## ordered Mg<sub>0.625</sub>Zn<sub>0.375</sub>O (P3m1), point defect Li<sub>Mg</sub> (site 1 of 5), 1 in every 15 substituted
mBEEF results
cell spin magnetic moment: 1 μB
maximum local spin moment: 0.119 μB

## orthorhombic ErMnO<sub>3</sub>
mBEEF results
maximum local spin moment: 3.660 μB

## ordered Hf<sub>0.5</sub>Zr<sub>0.5</sub>SnS<sub>4</sub>, slab cut parallel to the (100) plane, ~12 Å thick, outermost S replaced by Se
HISS results
calculated electronic band gap: 1.5 eV

## CaSn<sub>3</sub>S<sub>4</sub> (Cmmm), point defect Br<sub>S</sub> (next to 2 Ca and 4 Sn), 1 in every 16 substituted
DFT (r2SCAN) results
remark: doubtful: the cells may differ in a second way, such as a distortion that only some of them made, so their differences needn't come from the stated change
ΔE<sub>sub</sub>: 0.6 eV

## AlBiS<sub>2</sub>(11-20) surface (R-3m), 10.5 Å thick film
HISS results
ionization potential: 5.4 eV

## InSb<sub>3</sub>S<sub>6</sub> (P2<sub>1</sub>/m)
r2SCAN+D3(BJ) results
CBM effective mass: 0.39 mₑ

## Fe<sub>5</sub>Ni(010) surface (C2/m), 10.9 Å thick film
MACE-MPA-0 (machine-learned potential) results
remark: not the ground state
surface energy: 2.4 J/m²

## TiV<sub>2</sub>Mn (Immm)
HISS results
density of states within about 0.4 eV of the Fermi energy: 0.719 states/eV per atom

## MnRh6Al5 (Cmmm), (010) surface, 18.9 Å film
HSE12s results
vacuum work function: 4.8 eV

## Zr2Ti3Ni2 (C2/m)
hybrid DFT (HSE06) results
density of states within about 0.2 eV of the Fermi energy: 0.599 states/eV per atom

## MoNi<sub>3</sub> (P6<sub>3</sub>/mmc), point defect Mo<sub>Ni</sub><sup>0</sup>, 24-atom host supercell
HSEsol results
density of states within about 0.4 eV of the Fermi energy: 0.530 states/eV per atom

## Ga<sub>8</sub>As<sub>5</sub>N<sub>3</sub> (I4/mmm)
DFT (r2SCAN) results
volume: 16 Å3/atom

## Rh2PdSi2 (P4/mbm)
hybrid DFT (HSE06) results
density of states within about 0.4 eV of the Fermi energy: 0.288 states/eV per atom

## TaW<sub>3</sub>S<sub>7</sub>Se (Cm), point defect S<sub>i</sub><sup>0</sup>, relative to the pure elements, supercell of 24 atoms
SevenNet-0 (machine-learned potential) results
remark: doubtful: it includes the strain energy of another functional's geometry
formation energy E<sub>f</sub>: 3.0 eV

## Fe<sub>3</sub>Sn<sub>2</sub>Ge (P6/mmm), point defect In<sub>Ge</sub>, 1 in every 6 substituted
DFT (PBEsol) results
remark: not the ground state
ΔE<sub>sub</sub>: 0.1 eV

## Sc2S2Se (Immm), (100) surface, 3.7 Å film
hybrid DFT (HSE06) results
CBM depth below vacuum: 3.8 eV